Simulation summary

| Formula | Space group | Functional | Remark | Highest phonon wavenumber at q = 0 (without LO–TO splitting) [cm-1] |
|---|---|---|---|---|
| Ra2LuMoO6 | Fm-3m | PBEsol | without LO-TO splitting | 748 |
| Ir4Ni | R-3m | PBEsol | without LO-TO splitting | 264 |
| rhombohedral BaMgCu2 | #166 | SevenNet-l3i5 (machine-learned potential) | without LO-TO splitting | 250 |
| cubic MgScIrNi | #216 | PBEsol | without LO-TO splitting | 316 |
| hexagonal Y3RhPd2Sn3 | #189 | PBEsol | without LO-TO splitting | 198 |
| tetragonal Cs2CuAuI6 | #139 | PET-OMat-S+D3(BJ) (machine-learned potential) | without LO-TO splitting | 252 |
| Sn2TeSe6 | C2/m | rVV10 | without LO-TO splitting | 221 |
| tetragonal Ti2GeO6 | #136 | PBEsol | without LO-TO splitting | 793 |
| cubic MgGa12 | #204 | PBEsol | without LO-TO splitting | 250 |
| trigonal HfWN | #156 | PET-OMat-S (machine-learned potential) | without LO-TO splitting | 542 |
| hexagonal IrCu3 | #194 | PBEsol | without LO-TO splitting | 259 |
| monoclinic ordered InP0.5Sb0.5 | #8 | PET-OMat-S (machine-learned potential) | without LO-TO splitting | 291 |
| LaPtAs | I41md | PET-OMat-S (machine-learned potential) | without LO-TO splitting | 214 |
| orthorhombic HfZr2Ti2N5 | #71 | PBEsol | without LO-TO splitting | 604 |
| monoclinic Al2S2Se | #12 | rVV10 | without LO-TO splitting | 475 |
| cubic YScIrZn | #216 | PET-OMAD-S (machine-learned potential) | without LO-TO splitting | 217 |
| Au4InGa2 | R-3m | MACE-MPA-0 (machine-learned potential) | without LO-TO splitting | 161 |
| hexagonal Sc4SnBiN2 | #187 | PET-OMat-S (machine-learned potential) | without LO-TO splitting | 445 |
| monoclinic ordered Ga0.4Al0.6As | #8 | PBEsol | without LO-TO splitting | 363 |
| orthorhombic In3Ga2PSb4 | #44 | PET-OMAD-S (machine-learned potential) | without LO-TO splitting | 284 |
| Hf2Co2Zn | Immm | PBEsol | without LO-TO splitting | 269 |
| tetragonal Fe5Co4 | #139 | r2SCAN | without LO-TO splitting | 320 |
| monoclinic CrFe2Pd8 | #12 | PBEsol | not the ground state; without LO-TO splitting | 226 |
| orthorhombic ordered Hf0.75Ti0.25Bi | #59 | rVV10 | without LO-TO splitting | 207 |
| HgZn3S3Te | P3m1 | PBEsol | without LO-TO splitting | 328 |
| rhombohedral Au2GeSb | #166 | SevenNet-0 (machine-learned potential) | doubtful: it relaxed to a cell whose proportions differ from the given one's by over 8%; without LO-TO splitting | 116 |
| triclinic H3CdSI3 | #1 | PET-OMAD-S+D3(BJ) (machine-learned potential) | without LO-TO splitting | 2102 |
| cubic WCrFeAl | #216 | PET-OMat-S (machine-learned potential) | without LO-TO splitting | 345 |
| tetragonal SrPdAuSn2 | #129 | PET-MAD-S 1.6 (machine-learned potential) | without LO-TO splitting | 183 |
| monoclinic InGa2AsSb2 | #8 | PBEsol | without LO-TO splitting | 249 |
| orthorhombic InPbClI2 | #63 | rVV10 | without LO-TO splitting | 193 |
| monoclinic Ca3Sc2HfAs6 | #12 | MACE-MPA-0 (machine-learned potential) | without LO-TO splitting | 216 |